Computed values

Within HSE06@PBE, the (11-20) surface of CdZnSe2 [R3m] (4.2 Å film) is found to have an IP of 6.47 eV.